DFT results

* BrI3Mg4S2 (Cm): r²SCAN+D3(BJ) ΔHf -1.60 eV per atom
* AuCaGa6 (P4/mmm), at 10 GPa: PET-OMat-S (machine-learned potential) volume 17.8 Å³/atom
* cubic aluminum nitride (F-43m), +4.5% shear strain between [110] and [001]: r²SCAN (remark: doubtful) average electron effective mass 0.37 m₀
* Ba2OS3Ti (Immm): HSE06 theoretical E_gap 1.76 eV
* AuBa6Ni (P-31c): vdW-DF2 volume 50.7 Å³/atom
* Rh2Ta (C2/m): GGA-PBEsol electronic density of states near the Fermi level (within about 0.2 eV) 0.651 states/eV per atom, energy relative to the Pnma phase 12.54 meV per atom
* B2Co3Pd (Fmm2): GGA-PBEsol electronic density of states near the Fermi level (within about 0.2 eV) 1.166 states/eV per atom, spin polarisation in the vicinity of the Fermi level -55.81 %, maximum site-projected spin moment 0.914 μB
* Ag4Ba2BiCa2Sb3 (Cm): GGA-PBEsol volume 27.4 Å³/atom
* Nb2NiV (Ama2), -1.6% uniaxial strain along [010]: r²SCAN+SOC electronic density of states near the Fermi level (within about 0.2 eV) 1.272 states/eV per atom
* Li3SbS4 (lithium thioantimonate) (I4/mmm), at 1.5 GPa: GGA-PBEsol electronic density of states near the Fermi level (within about 0.2 eV) 0.528 states/eV per atom
* Ba4Br2ClGe2IN4 (P1): MACE-MPA-0 (machine-learned potential) Voigt–Reuss–Hill shear modulus 11.27 GPa, polycrystalline Young's modulus (Hill) 30.57 GPa, Poisson's ratio (Voigt–Reuss–Hill average) 0.356, longitudinal wave speed cL in a polycrystal 3.408 km s⁻¹, speed of sound (shear waves, polycrystal) 1.611 km s⁻¹, θD from the mean sound velocity 175.1 K
* CuS2Sc5Se6 (R3m), -1% biaxial strain in the (0001) plane: CHGNet 0.3.0+D3(BJ) (machine-learned potential) volume 22.4 Å³/atom